Computed values

We ran PBE on a sheet of BiSbSe3 (+1.2% biaxial strain in its plane) and found that its electron affinity is 5.22 eV.
We ran PBE on a 2D sheet of In4Ga2Se5S (+1.5% equibiaxial in-plane strain) (remark: doubtful) and found that its electron affinity is 4.39 eV.